Computed values

* Cd4O3S (P-43m): r2SCAN+rVV10 (remark: doubtful: it includes the strain energy of another functional's geometry) enthalpy of mixing ΔH_mix from the F-43m end members CdS and CdO 42.41 meV/atom
* Cd2OS (P-4m2): RPA@r2SCAN (remark: doubtful: the cell and its end members may not have kept one structure) enthalpy of mixing ΔH_mix from the F-43m end members CdS and CdO 57.80 meV/atom